Computed values

When BaMn3As3 (P63/m, hexagonal) is calculated with r2SCAN+SOC, the magnetic anisotropy constant is -1.19 MJ/m³ and the magnetic anisotropy energy is -0.38 meV per magnetic atom.